DFT results

According to PBEsol on HSE06 geometries, the V_Ga–F_N center in wurtzite gallium nitride (charge +2, spin 3/2, about Cs symmetry, nucleus: Ga with 4 N at 1.93 to 1.94 Å, 1.93 Å from the atom with the most spin) (remark: a state with opposed spins is lower; the ground state is unsure) has a ⁶⁹Ga quadrupole coupling constant of 6.03 MHz and an atomic spin population (Voronoi partitioning) of -0.001 electrons.